Computed values

Task: estimate the HSE06 result for the zirconium-calcium pair (Zr(Hf)–Ca(Hf)) in monoclinic HfO2 [P21/c].
Answer: metastable (-/2-) thermodynamic transition level above the valence band edge 0.87 eV and metastable (-/2-) thermodynamic transition level below the conduction band edge 4.82 eV